{"compound": "FeCo2PdN", "space_group": "No. 123", "system": "[110], [001] shear strain component = +2.25%", "method": "hybrid DFT (HSE06)", "remark": "doubtful: the differences between the cells may be largely numerical noise or rounding; without LO-TO splitting", "top optical phonon [cm-1]": 688}
{"compound": "Sc3CdGa2", "space_group": "No. 123", "method": "rVV10", "density of states within about 0.2 eV of the Fermi level [states/eV per atom]": 0.653}
{"compound": "AsSAt", "space_group": "P21/m", "method": "DFT (PBEsol)", "volume [Å³/atom]": 29.9}
{"compound": "ScBiS2", "space_group": "No. 1", "method": "DFT (PBEsol)", "lowest optical phonon at the zone centre (negative if imaginary) [cm⁻¹]": 38.35}
{"compound": "Nb4Au", "space_group": "C2/m", "method": "mBEEF", "density of states within about 0.2 eV of the Fermi level [states/eV per atom]": 0.846}
{"compound": "SnC (tin monocarbide)", "space_group": "No. 44", "method": "DFT (PBEsol)", "volume [Å³/atom]": 16.2}
{"compound": "open-framework elemental silicon (Si24)", "system": "uniaxial [010] strain of -0.8%", "method": "hybrid DFT (HSE06)", "lowest optical phonon at the zone centre (negative if imaginary) [cm⁻¹]": 60.64}
{"compound": "Nb6RhAu", "space_group": "No. 200", "method": "DFT (r2SCAN)", "density of states within about 0.4 eV of the Fermi level [states/eV per atom]": 0.966, "shear modulus (Hill average) [GPa]": 85.80, "Young's modulus (Hill average) [GPa]": 225.8, "highest zone-centre vibration of the computed cell [cm⁻¹]": 278.9, "energy of mixing from Nb3Rh and Nb3Au in the Pm-3n structure [meV/atom]": -0.267, "Poisson's ratio (Hill average)": 0.316}
{"compound": "In5GaSe3S3", "space_group": "No. 156", "method": "rVV10", "elastic constant C44 [GPa]": 10.19, "Poisson's ratio (Hill average)": 0.280}
{"compound": "NaAgF2", "space_group": "No. 194", "method": "DFT (PBEsol)", "mean electron mass [m_e]": 0.53}
{"compound": "Cs3RbPd2TeSe3", "space_group": "P1", "method": "hybrid DFT (HSE06)", "remark": "doubtful: it includes the strain energy of another functional's geometry", "energy of mixing from Cs3RbPd2Te4 and Cs3RbPd2Se4 in the C2 structure [meV/atom]": 8.518}
{"compound": "Mo2RuAl3", "space_group": "P63/mmc", "system": "on the lattice of Nb2RuAl3", "method": "MS1", "density of states within about 0.4 eV of the Fermi level [states/eV per atom]": 0.548}